Calculated properties

| Formula | System | Method | Remark | Result |
|---|---|---|---|---|
| F_O substitution in the W(110)/amorphous Al2O3/W(110) sandwich containing 6.2 extra O per nm² | 1.8 Å from the terminating plane of the electrode at interface 1, local bonding 1 Al + 3 W, density per area 8.8×10¹³ cm⁻² | LAK | one site in one model; the defect moves or rebonds away from this site; unstable Bader basins | defect-to-electrode electron transfer (Bader charge analysis) 0.51; Bader partial charge of F -0.87 e |
| interstitial H in a stack of amorphous Al2O3 between Mo(110) electrodes with 6.2 more O per nm² | site 5.0 Å from the electrode's outer plane (interface 1, in a-Al2O3), 8.9×10¹³ /cm² | LAK | one site in one model | defect-to-electrode electron transfer (Bader charge analysis) 0.24; Bader partial charge of H 0.61 e |
| interstitial O in a stack of amorphous HfO2 between W(110) electrodes | 1.2 Å from the electrode's outer plane at interface 1, 8.8×10¹³ per cm² | HSE06 | one site in one model | defect-to-electrode electron transfer (Bader charge analysis) -1.10; Bader partial charge of O -1.29 e |
| Cl on O's site in a stack of monoclinic ZrO2(010) between TiN(001) electrodes | 2.3 Å from the electrode's outer plane at interface 1, at a site bonded to 1 Ti + 2 Zr, 9.2×10¹³ per cm² | LAK | one site in one model; includes another atom's leaving its site | defect-to-electrode electron transfer (Bader charge analysis) 0.39; Bader partial charge of Cl -0.75 e |